Calculated properties

Crystal & System & Theory & Remark & Result \\
\hline
(101)-oriented alpha-cristobalite SiO$_2$ with a silanol number of 4.9 OH/nm2 (all single silanols) & reaction O-H* + BCl3 + pyridine → O-BCl2* + pyridine·HCl (first ligand exchange), 1.63 nm² supercell & r2SCAN+rVV10 & - & outward dipole moment change Δμ per cell after the reaction step, relative to the surface before it, excluding any gas-phase product 0.05 e Å \\
H-Ge(100) surface (2×1, 1 H on each dimer atom) & etch step (*Ge)2(*GeH)Ge(NH2) + HCl(g) → (*Ge)2GeCl(NH2) + *GeH2 (HCl breaking the Ge-Ge dimer bond), 1.28 nm² surface cell & r2SCAN+rVV10 & - & dipole change Δμ per cell along the outward surface normal (TS minus starting surface) -0.49 e Å; charge q on the reacting Cl at the TS geometry by Hirshfeld partitioning -0.27 e; charge q on the reacting H at the TS geometry by Hirshfeld partitioning -0.04 e; change in surface-normal dipole per cell with products adsorbed vs. the pre-reaction surface (outward positive) -0.18 e Å \\
hydrogen-terminated silicon (110) with one Si-H bond per top-layer atom & etch step (*Si)(*SiH)2SiH + H2O2(g) → (*Si)(*SiH)2Si(OH) + H2O(g) (H2O2 replacing H), 1.25 nm² surface cell & r2SCAN+rVV10 & - & outward surface dipole change per cell from before to after the step, with any gas-phase product removed -0.06 e Å \\
bixbyite In$_2$O$_3$(111) with a fluorinated surface holding 10.1 F per nm² & etch step *InF3 + HF(g) → *InF3-F + H (on 1 O) (HF splitting its H-F bond), at a site with one In that starts bonded to O at 2.09, O at 2.17, O at 2.29, F at 2.11, F at 2.16 and F at 2.24 Å, 1.78 nm² cell & r2SCAN+rVV10 & a surface atom is also pulled from its site; the surface has many forms, and lower ones may exist & change in surface-normal dipole per cell with products adsorbed vs. the pre-reaction surface (outward positive) 0.08 e Å \\
Si0.5Ge0.5(100)-(2×1), with one Cl on each dimer atom & etch step (*Ge)2SiCl2 → the surface without it + SiCl2(g) (SiCl2 leaving; once the site has reacted with 1 Cl2), at the Si that starts bonded to Cl at 2.03, Cl at 2.09, Ge at 2.37 and Ge at 2.43 Å, whose 2.37 Å bond breaks, whose 2.43 Å bond breaks, 1.22 nm² cell & r2SCAN+rVV10 & includes the strain of a crowded layer; one random arrangement of the alloy & outward surface dipole change per cell from before to after the step, with any gas-phase product removed -0.02 e Å \\